Calculated properties

With rev-vdW-DF2, we obtain for the dissociation of adsorbed HCOOH into adsorbed HCOO and H on N(CH3)2-precovered Mo(110) (4.5 N(CH3)2 per nm²) (surface cell area 1.12 nm²) (remark: this method missed its lab check on clean surfaces' barriers; the layer rearranges into a higher form than its reference, and a lower one may exist; the barrier may be too high, as the path starts above the reactants' lowest state) an activation barrier from the adsorbed reactant of 0.42 eV. With optB88-vdW//rev-vdW-DF2, we obtain for the reaction Ru(CH3)Cp(CO)2* → Ru(cyclo[CCHCHCHCH])(CH3)(CO)2* + H* on Ru(0001) precovered with 7.5 NH per nm² (surface cell area 1.59 nm²) (remark: the same calculation in rev-vdW-DF2 missed its lab check on clean surfaces' barriers; the layer has a lower arrangement that the search missed) an activation barrier from the adsorbed reactant of 0.49 eV, an energy of the transition state relative to the gas-phase reactant of -1.52 eV and an energy of the transition state less that on the clean surface, both relative to the gas of 0.81 eV.